ordered In0.6Ga0.4P0.4As0.6 (Imm2), -3.6% isotropic strain within the (010) plane; TPSSh; theoretical bandgap: 0.83 eV